{"compound": "clean (0001) face of Al2O3 in the alpha phase", "system": "Si atom (in C6H16NSi; bonded to 2 H and N, and to 2 O of the surface) of the adsorbed product of the step SiH3* → SiH2* + H* (earlier: SiH3(NiPr2) dissociates at its bond to NiPr2), 0.73 nm⁻² coverage", "method": "r2SCAN on r2SCAN+rVV10 geometries", "remark": "the product may have lower forms", "atoms-in-molecules (AIM) charge on Si in the ground state [e]": 2.86, "Bader charge of Si with the core hole (hole charge included) [e]": 2.29, "increase in the adsorbate's Bader electron population with the core hole (an overestimate of the charge transfer)": 0.47}
{"compound": "4H-SiC", "space_group": "P63mc", "system": "Al on Si's site next to interstitial C, 4H polytype, charge +3, on the Si site with 4 C at 1.88 to 1.89 Å", "method": "r2SCAN", "Q_Si (Bader, single atom at r = 3.1 Å from the defect centre) [e]": 2.57, "mean Bader charge on 2 Si atoms at 3.2 Å from the defect centre [e]": 2.71, "mean Bader charge on 3 Si atoms at 3.3 Å from the defect centre [e]": 2.73, "mean Bader charge on 2 C atoms at 3.5 Å from the defect centre [e]": -2.74}
{"compound": "β-Si3N4(0001) with 6.0 NH2 and 6.0 NH per nm²", "system": "Si atom (in a molecule with no bond to the surface; bonded to 2 H and 2 N) of intact adsorbed SiH2(NEt2)2, coverage 0.67 per nm²", "method": "r2SCAN on r2SCAN+rVV10 geometries", "atoms-in-molecules (AIM) charge on Si in the ground state [e]": 2.86, "Bader charge of Si with the core hole (hole charge included) [e]": 2.44, "increase in the adsorbate's Bader electron population with the core hole (an overestimate of the charge transfer)": 0.06}
{"compound": "clean (010)-oriented NiSi surface (Pnma convention, b shorter than a and c)", "system": "surface Si atom (bonded to 4 Ni and Si, and to F of the adsorbate; 0.1 Å above the adsorbate-free surface's top heavy atom; one of 2 alike) beside reacted SF4 (split into F2S (on Ni) and 2 × F (on Si)), 0.89 nm⁻² coverage", "method": "r2SCAN on r2SCAN+rVV10 geometries", "remark": "the thin slab distorts; the surface is metastable, as it has a lower form; other products may be lower", "atoms-in-molecules (AIM) charge on Si in the ground state [e]": 1.05, "Bader charge of Si with the core hole (hole charge included) [e]": 0.40, "spread of the Si 2p3/2 initial-state shifts across like atoms (highest minus lowest) [eV]": 0.09}
{"compound": "α-cristobalite SiO2(101) with 2.4 OSiMe3 and 2.4 OH per nm²", "system": "surface Si atom (bonded to O and 2 C, and to O of the adsorbate; 1.2 Å below the adsorbate-free surface's top heavy atom) beside reacted trifluoroacetylacetone (enol) (turned into C6H8F3O2 (with CH3 from the slab, on Si)), coverage 0.61 per nm²", "method": "r2SCAN on r2SCAN+rVV10 geometries", "remark": "one of several forms of this termination; other products may be lower", "atoms-in-molecules (AIM) charge on Si in the ground state [e]": 3.00, "Bader charge of Si with the core hole (hole charge included) [e]": 2.58}
{"compound": "clean Si(111) 2×2, adatom/rest-atom reconstructed", "system": "surface Si atom (bonded to 3 Si, and to Cl of the adsorbate; 1.2 Å below the adsorbate-free surface's top heavy atom) beside reacted MoO2Cl2 (split into ClMoO2 (on Si) and Cl (on Si)), 0.65 nm⁻² coverage", "method": "r2SCAN on r2SCAN+rVV10 geometries", "remark": "the real surface's full reconstruction is left out; other products may be lower", "atoms-in-molecules (AIM) charge on Si in the ground state [e]": 0.52}
{"compound": "Ir(111) (clean surface)", "system": "Si atom (in C8H20N2Si; bonded to 2 N, and to 2 Ir of the surface) of reacted SiH2(NHtBu)2 (split into C8H20N2Si (on Ir) and 2 × H (on Ir)), 0.63 nm⁻² coverage", "method": "r2SCAN on r2SCAN+rVV10 geometries", "remark": "other products may be lower", "atoms-in-molecules (AIM) charge on Si in the ground state [e]": 2.43, "Bader charge of Si with the core hole (hole charge included) [e]": 1.46, "increase in the adsorbate's Bader electron population with the core hole (an overestimate of the charge transfer)": 1.70}